According to PBEsol ΔSCF on HSE06 geometries, an O atom (bonded to 1 Si at 1.59 Å and 1 Ga at 1.84 Å with an angle of 145°; 1.0 Å into the amorphous Al2SiO5 from the interface at the Ga face (0001) of GaN) in a stack of GaN(0001)–Al$_{2}$SiO$_{5}$ interface structure (remark: atoms' shifts narrowly missed their lab check; one small model of the interface) has an O 1s core-electron binding energy shift (ΔCEBE), with the a-Al$_{2}$SiO$_{5}$ interior average set to zero of -1.17 eV, an initial-state ΔBE(O 1s) vs. mean line in the a-Al$_{2}$SiO$_{5}$ interior of -0.61 eV and a screening contribution to the O 1s binding energy shift relative to the average in the amorphous Al$_{2}$SiO$_{5}$ interior of -0.56 eV.